amorphous SiO<sub>2</sub> with a surface OH concentration of 4.1 × 10¹⁴ cm⁻², etch step (*O)2Si(OH)2 + H2O(g) → (*O)Si(OH)3 + *OH (H2O breaking the Si-O back bond, with a neighbouring group of the surface as the proton's relay), site with one Si atom initially bonded to four O atoms (1.60, 1.63, 1.64, 1.64 Å), 1.45 nm² surface cell by RPBE//r2SCAN+rVV10 (remark: not checked against measurements; one patch of a glass that a learned potential made; one site of one small amorphous model; the surface is metastable, as it has a lower form) -> adsorption energy before reaction (negative if bound) -0.35 eV, reaction energy (from the separated reactants to the product) 0.27 eV, reaction energy (from the separated reactants to the product, at the best site found) -0.40 eV
Si<sub>0.5</sub>Ge<sub>0.5</sub>(100)(2×1) with one H per dimer atom, etch step (*Si)2(*SiH)GeH + H2O2(g) → (*Si)(*SiH)GeH(OH) + *Si(OH) (H2O2 breaking the Ge-Si back bond), bonded neighbors of one Ge in the initial state: H (1.54 Å), Si (2.40 Å), Si (2.41 Å), Si (2.44 Å), lateral cell area 1.22 nm² by ωB97M-V//r2SCAN+rVV10 (remark: not checked against measurements; one random arrangement of the alloy) -> adsorption energy before reaction (negative if bound) -0.31 eV, reaction energy (from the separated reactants to the product) -3.56 eV
biaxially strained (+1.5%) clean Si(001)-(2×1), reaction Ge2H6(g) → GeH3* + GeH3* (dissociative adsorption; the two halves go to facing atoms of two dimer rows) at whichever two nearby dimer atoms give the lowest path (bare Si and bare Si), surface supercell of 2.44 nm² by RPBE//r2SCAN+rVV10 (remark: not checked against measurements) -> adsorption energy before reaction (negative if bound) 0.13 eV, reaction energy (from the separated reactants to the product, at the best site found) -1.82 eV
amorphous Si3N4 with 4.3 NH2 and 4.3 NH per nm², etch step (*N)2SiF2 + HCl(g) → (*N)SiClF2 + *NH (HCl breaking the Si-N back bond; once the site has reacted with 1 HF), at the Si that starts bonded to F at 1.59, F at 1.61, N at 1.73 and N at 1.75 Å, whose 1.73 Å bond breaks, 1.16 nm² cell by r2SCAN+rVV10 (remark: not checked against measurements; one patch of a glass that a learned potential made; one site of one small amorphous model; the surface is metastable, as it has a lower form) -> adsorption energy before reaction (negative if bound) -0.39 eV
Cl-covered Ge(001)-2×1, reaction SiH4(g) + Cl* → H* + SiH3Cl(g) (exchange with a surface group; the two bonds swap partners) at a surface Ge atom, 2.56 nm² cell by ωB97M-V//r2SCAN+rVV10 (remark: not checked against measurements) -> adsorption energy before reaction (negative if bound) -0.17 eV, reaction energy (from the separated reactants to the separated products) -0.29 eV, reaction energy (from the separated reactants to the adsorbed products, before desorption) -0.57 eV, desorption energy of the gaseous product 0.27 eV
clean (111) surface of Ir, reaction Hf(NMe2)4 → Hf(NMe2)3* + NMe2* (dissociative adsorption), surface supercell of 1.02 nm² by rev-vdW-DF2//r2SCAN+rVV10 (remark: not checked against measurements) -> adsorption energy before reaction (negative if bound) -3.38 eV, reaction energy (from the separated reactants to the product) -2.81 eV, reaction energy (from the separated reactants to the product, at the best site found) -3.11 eV
bare m-HfO<sub>2</sub>(-111) surface, ligand transfer O* + TiF4 → O-TiF3* + F*, which hands F to a top Hf atom (originally bonded to 6 O), cell area 1.31 nm² by rev-vdW-DF2//r2SCAN+rVV10 (remark: not checked against measurements) -> adsorption energy before reaction (negative if bound) -2.40 eV, reaction energy (from the separated reactants to the product) -2.24 eV, reaction energy (from the separated reactants to the product, at the best site found) -2.32 eV